- CuP2 in C2/c: r²SCAN interband ε2 (0.5 eV) 19, interband ε2 (0.75 eV) 15, interband ε2 (1 eV) 14, interband ε2 (1.25 eV) 8.7, interband ε2 (1.5 eV) 5.3, interband ε2 (2 eV) 11
- orthorhombic Sr₂ZnUS₅ in Cmc2₁: r²SCAN net moment 0.0 μB/atom
- C10H6Cl6N2Zn in P-4b2: r2SCAN+rVV10 bulk over shear modulus 2.23, longitudinal sound speed 3.59 km/s, transverse sound speed 1.90 km/s, mean sound speed 2.13 km/s, Debye temperature 266 K, minimum lattice thermal conductivity 0.73 W/(m K)
- tetragonal V₅CrAl₂ in I4/mmm: r²SCAN electrons per atom (filled shells, V 3d) 4.0, band centre from the Fermi level (filled shells, V 3d) -1.76 eV, electrons per atom (filled shells, Cr 3d) 5.2, band centre from the Fermi level (filled shells, Cr 3d) -1.86 eV, electrons per atom (filled shells, Al 3p) 2.5, band centre from the Fermi level (filled shells, Al 3p) -3.14 eV
- trigonal LaScNi₂Ga₂ in P-3m1: r²SCAN volume 18 Å³/atom
- cubic Cs₂PbNiBr₆ in Fm-3m: HSE sizes of the largest moments within atomic spheres (Ni) 1.63 μB
- YRuIrGe2 in I-4m2: r²SCAN unscreened plasma energy of free electrons 4.77 eV, least unscreened plasma energy over polarisations 3.95 eV, lowest plasmon 18.15 eV, sunlight absorbed by an opaque piece 49 %, daylight through a 10 nm film 30 %, width of hyperbolic range 0.00 eV
- hexagonal GdNiP in P6₃/mmc: r²SCAN log moment slope with log volume 0.12, hydrostatic bulk modulus 125 GPa
- Hf2ON2 in C2/c: r2SCAN + SOC valence spin splitting 0.00 meV, valence spin splitting coefficient α 0.00 eV Å, conduction spin splitting 0.00 meV, conduction spin splitting coefficient α 0.00 eV Å
- rhombohedral RaSn(BO₃)₂ in R-3: r²SCAN field gradient Vzz (Ra) -16.3 ×10²¹ V/m², field gradient's asymmetry (Ra) 0.00, field gradient Vzz (Sn) 1.51 ×10²¹ V/m², field gradient's asymmetry (Sn) 0.00, field gradient Vzz (B) 2.74 ×10²¹ V/m², field gradient's asymmetry (B) 0.00
- orthorhombic Nb₁₂Al₃Sb in Pmmm: r²SCAN electrons per atom (filled shells, Nb 4d) 4.3, band centre from the Fermi level (filled shells, Nb 4d) -1.83 eV, electrons per atom (filled shells, Al 3p) 2.2, band centre from the Fermi level (filled shells, Al 3p) -2.43 eV, electrons per atom (filled shells, Sb 5s) 1.3, band centre from the Fermi level (filled shells, Sb 5s) -10.69 eV
- monoclinic Ta₄C₃ in C2/m: r²SCAN states at the Fermi level per eV per atom of its element (Ta 5d) 0.46, states at the Fermi level per eV per atom of its element (C 2p) 0.12